Computed values

| crystal | symmetry | system | theory | remark | result |
|---|---|---|---|---|---|
| hexagonal Ir6WTi | No. 187 | - | rev-vdW-DF2 | - | DOS near E_F (about ±0.2 eV) 0.406 states/eV per atom |
| TaNi3 | Pm-3m | on the lattice of TaRh3 | PBEsol | - | DOS near E_F (about ±0.2 eV) 1.999 states/eV per atom; average electron speed at the Fermi level 1.123 10⁵ m/s; electron spin polarization in an energy window around E_F 25.09 %; elastic modulus C11 111.0 GPa; elastic modulus C12 92.17 GPa; elastic modulus C44 -9.29 GPa |
| monoclinic Bi2Sr2O2Se3 | No. 12 | +3% (001) biaxial strain, out-of-plane dimension fixed | HSE06 | - | mean NN distance 2.463 Å; min. Sr–1NN distance 2.494 Å; longest Sr–X distance (X = first-shell neighbor) 2.498 Å |
| rhombohedral ZnSn4Te5 | No. 166 | - | PET-OMat-S (machine-learned potential) | - | lowest zone-center optical phonon frequency (negative if imaginary) -31.72 cm^-1 |
| monoclinic Cd4KRbCs2P4 | No. 12 | +2% biaxial strain parallel to (010) | HSE06 | - | calculated VBM–CBM gap 0.8 eV |
| tetragonal Zn3Hf5 | No. 123 | -1% biaxial strain parallel to (001) | MACE-MPA-0 (machine-learned potential) | - | elastic strain energy 0.605 meV per atom; mean biaxial stress (tension positive) -0.501 GPa |
| tetragonal Cu4Sc3 | No. 139 | -0.8% biaxial strain parallel to (001) | HISS | - | calculated VBM–CBM gap 0.0 eV |
| orthorhombic PtZnRh6 | No. 65 | - | r2SCAN | - | volumetric mass density 13.14 g/cc; mean NN distance 2.681 Å; unit cell dimension a 5.392 Å; cell parameter along the b axis 7.638 Å; lattice constant c 5.385 Å; mean Zn-site bond distance (CN = 12) 2.692 Å |
| rhombohedral SiGeSb2Se6 | No. 148 | R-3 ordered phase, 0% dissimilar pairs | r2SCAN+D3(BJ) | - | formation enthalpy -0.3 eV per atom |
| cubic Co7W | No. 225 | - | HSE06 | - | calculated VBM–CBM gap 0.0 eV |
| Ni9ZnP2 | P4/mmm | - | SevenNet-0 (machine-learned potential) | without LO-TO splitting | ω_max(Γ) 289 cm^-1 |
| rhombohedral SnAl2MnO6 | No. 146 | - | r2SCAN | - | Voigt–Reuss–Hill shear modulus 104.5 GPa; VRH Young's modulus 266.5 GPa; elastic modulus C11 390.6 GPa; elastic modulus C12 164.2 GPa; elastic modulus C13 100.0 GPa; elastic modulus C33 302.0 GPa |